| Crystal | Theory | Remark | Result |
|---|---|---|---|
| gaseous GaMe | ωB97M-V//PBE0-D3(BJ) | - | ground-state multiplicity 1 |
| SiHCH₃ adsorbed on the Cu (111) facet | r2SCAN+rVV10//rev-vdW-DF2 | the same calculation in rev-vdW-DF2 missed its lab check | formation energy relative to CH₄(g), SiH₄(g) and H₂(g) -0.32 eV |